First-principles data

- C<sub>14</sub>H<sub>18</sub>N<sub>6</sub> (space group P-1): r2SCAN+rVV10 number of 2p electrons per carbon atom in filled states 2.9, centroid of the occupied C 2p PDOS (E<sub>VBM</sub> = 0) -4.30 eV, number of 1s electrons per hydrogen atom in filled states 0.7, centroid of the occupied H 1s PDOS (E<sub>VBM</sub> = 0) -4.56 eV, number of 2p electrons per nitrogen atom in filled states 3.1, centroid of the occupied N 2p PDOS (E<sub>VBM</sub> = 0) -4.76 eV
- gallaborane (space group C2/c): r2SCAN+rVV10 ΔH<sub>f</sub> 0.02 eV per atom
- ReOs3 (space group P63/mmc): r2SCAN meta-GGA ΔH<sub>f</sub> -0.09 eV per atom
- perovskite SrIrO3 (space group Pnma): r2SCAN meta-GGA ρλ along the worst axis 27.7 ×10⁻¹⁶ Ω m², spin polarization of the current -98 %
- KGaSnTe<sub>3</sub> (space group Cmcm): r2SCAN+rVV10 Ga 4s partial density of states at the Fermi level per eV per Ga atom 0.040, Ga 4p partial density of states at the Fermi level per eV per Ga atom 0.020, Sn 5s partial density of states at the Fermi level per eV per Sn atom 0.057, Sn 5p partial density of states at the Fermi level per eV per Sn atom 0.043, Te 5s partial density of states at the Fermi level per eV per Te atom 0.001, Te 5p partial density of states at the Fermi level per eV per Te atom 0.052
- RbCrSnO<sub>4</sub> (space group Pm): HSE06 hybrid DFT calculated minimum direct band gap 4.30 eV, calculated E<sub>g</sub> (with SOC) 4.18 eV
- Ti<sub>5</sub>VRh<sub>6</sub> (space group Immm): r2SCAN meta-GGA shortest Ti–Rh bond length 2.57 Å, shortest Ti–V bond length 2.71 Å
- TaRu<sub>7</sub> (space group P-6m2): r2SCAN meta-GGA plasma frequency 5.75 eV, root mean square (RMS) electron velocity on the Fermi surface 4.08 ×10⁵ m/s, product of resistivity and mean free path 6.64 ×10⁻¹⁶ Ω m², lowest plasma frequency ω<sub>p</sub> 5.29 eV, highest plasma frequency ω<sub>p</sub> in any direction 6.58 eV, ρλ product along the best axis 4.69 ×10⁻¹⁶ Ω m²
- C<sub>15</sub>H<sub>12</sub>N<sub>2</sub>OS (space group P-1): r2SCAN+rVV10 ΔH<sub>f</sub> -0.08 eV per atom
- SrAuP (space group P6<sub>3</sub>/mmc): r2SCAN meta-GGA 11 component of the elastic stiffness tensor in Voigt notation 159 GPa, 12 component of the elastic stiffness tensor in Voigt notation 59.3 GPa, 13 component of the elastic stiffness tensor in Voigt notation 33.4 GPa, 33 component of the elastic stiffness tensor in Voigt notation 96.2 GPa, 44 component of the elastic stiffness tensor in Voigt notation 34.1 GPa
- Na<sub>2</sub>MnV<sub>2</sub>S<sub>6</sub> (space group C2/m): r2SCAN meta-GGA magnitude of the Mn quadrupole coupling constant 23.0 MHz, highest zero-field quadrupole resonance frequency of the Mn nuclei 6.51 MHz, vanadium electric field gradient (V<sub>zz</sub>) 0.77 ×10²¹ V/m², vanadium electric field gradient (EFG) asymmetry parameter 0.86, magnitude of the V quadrupole coupling constant 0.970 MHz, highest zero-field quadrupole resonance frequency of the V nuclei 0.191 MHz
- Cu5Au6Ge (space group Cmmm): r2SCAN meta-GGA reflectivity (450 nm) 55 %, reflectivity (550 nm) 63 %, reflectivity (633 nm) 73 %, reflectivity (650 nm) 76 %